DFT results

Calculations on tetragonal SnRb2Cl4I2 (No. 139) with GGA-PBEsol yield an electron effective mass m* of 0.36 m_0.
Calculations on CoPd3Pt3 (R3m) (no spin) with BEEF-vdW yield a N(E) within ~0.4 eV of EF of 1.769 states/eV per atom.
Calculations on tetragonal Fe6Cu3PdNi2 intermetallic (No. 123) with HSE yield a N(E) within ~0.4 eV of EF of 0.397 states/eV per atom, a DOS spin polarization near EF of -49.34 % and a largest local spin magnetic moment μ_spin of 3.229 μ_B.
Calculations on monoclinic Si2BGe (No. 12) with BLYP (remark: doubtful: a label or description may not fit the structure that was computed) yield a N(E) within ~0.2 eV of EF of 0.468 states/eV per atom.
Calculations on orthorhombic AgCu4CoSn2 intermetallic (No. 25) ((010) biaxial strain, ε = +2%) with GGA-PBEsol (remark: doubtful) yield a net magnetization of 0.07 μB per atom.
With GGA-PBEsol, we obtain for hexagonal IrSn8 intermetallic (No. 189) an E_form of -0.10 eV/atom.
With MGGAC, we obtain for rhombohedral arsenic (No. 166) a N(E) within ~0.2 eV of EF of 0.093 states/eV per atom.
Calculations on C6H15N3O7 (P21) (at 3 GPa) with LAK yield a computed minimum direct band gap of 4.331 eV.
With r²SCAN, we obtain for tetragonal barium lanthanum iron sulfide (BaLa2FeS5) (No. 140) (spin polarization neglected) an energy relative to the ferromagnetically initialized state of 1714 meV per Fe atom.
With GGA-PBEsol, we obtain for Ba2IrO4 (P4/mmm) an atomic volume of 18.5 Å³/atom.
With r²SCAN+SOC, we obtain for Pd2CuIn (P4/mmm) (+2% biaxial strain in the (110) plane, other dimensions held) a N(E) within ~0.2 eV of EF of 0.220 states/eV per atom.
With r²SCAN, we obtain for monoclinic TiWAl6 intermetallic (No. 12) (-1% [100] uniaxial strain) a longest Ti bond length in the first coordination shell of 2.827 Å and an average Poisson strain of 0.181 %.